Simulation summary

- AuOF (R-3), F on the O site (F_{O}): DD-RSH-CAM donor level (1+/0) above Ev 3.34 eV, donor level (1+/0) below Ec 1.87 eV, acceptor level (0/1-) above Ev 4.94 eV, acceptor level (0/1-) below Ec 0.26 eV
- CdI2-type HfS2, vanadium incorporated on the Hf sublattice: r2SCAN+rVV10 with HSE06 band edges donor level (1+/0) above Ev 0.24 eV, donor level (1+/0) below Ec 1.62 eV, acceptor level (0/1-) above Ev 0.74 eV, acceptor level (0/1-) below Ec 1.11 eV, double acceptor level (1-/2-) above Ev 1.62 eV, double acceptor level (1-/2-) below Ec 0.24 eV
- YSc3O6 (P21/m), N on O's site, site 2e at 0.92 0.25 0.59: HSE (remark: further charges may be stable) triple donor level (3+/2+) above Ev 0.26 eV, triple donor level (3+/2+) below Ec 4.01 eV, double donor level (2+/1+) above Ev 1.00 eV, double donor level (2+/1+) below Ec 3.27 eV, transition level (1+/1-) above Ev 1.87 eV, transition level (1+/1-) below Ec 2.40 eV
- Si, defect pair of a substitutional Se dopant and a substitutional Zn dopant (Se_{Si}–Zn_{Si}): HSE (remark: at or just beyond a band edge in HSE06) acceptor level (0/1-) above Ev 1.23 eV, acceptor level (0/1-) below Ec -0.09 eV
- hexagonal RbMgF3, Li incorporated on the Mg sublattice (Li_{Mg}), 4f position, fractional coordinates 1/3, 2/3, 0.65: HSE (remark: further charges may be stable) acceptor level (0/1-) above Ev 1.53 eV, acceptor level (0/1-) below Ec 7.76 eV
- TiGeO4 (Cmmm), Ge on the Ti site (Ge_{Ti}): r2SCAN with HSE06 band edges donor level (1+/0) above Ev 0.13 eV, donor level (1+/0) below Ec 2.77 eV
- TlTaS3 (Pnma), Cl incorporated on the S sublattice (Cl_{S}), 4c (0.25, 0.25, 0.79): HSE donor level (1+/0) above Ev 1.09 eV, donor level (1+/0) below Ec 0.00 eV
- α-Al2O3 (R-3c), Mo incorporated on the Al sublattice (Mo_{Al}): HSE acceptor level (0/1-) above Ev 6.70 eV, acceptor level (0/1-) below Ec 1.39 eV, double acceptor level (1-/2-) above Ev 7.85 eV, double acceptor level (1-/2-) below Ec 0.24 eV
- La4Bi2O9 (P1), Mg incorporated on the La sublattice (Mg_{La}), site at 0 0 0, multiplicity 1, Wyckoff letter a: HSE (remark: further charges may be stable) acceptor level (0/1-) above Ev 0.83 eV, acceptor level (0/1-) below Ec 2.78 eV
- Bi4Se3S3 (Pmc21), Se on Bi's site, site 2b at 0.5 0.21 0.65: DD-RSH-CAM (remark: further charges may be stable) transition level (1+/1-) above Ev 1.11 eV, transition level (1+/1-) below Ec 0.50 eV
- PbFCl-type YSF, Y self-interstitial (Y_{i}): DD-RSH-CAM (remark: further charges may be stable) triple donor level (3+/2+) above Ev 2.56 eV, triple donor level (3+/2+) below Ec 0.21 eV, double donor level (2+/1+) above Ev 2.68 eV, double donor level (2+/1+) below Ec 0.09 eV, donor level (1+/0) above Ev 2.75 eV, donor level (1+/0) below Ec 0.02 eV
- AgGaP2Se6 (P-31c), F incorporated on the Se sublattice (F_{Se}): HSE transition level (1+/1-) above Ev 0.87 eV, transition level (1+/1-) below Ec 0.49 eV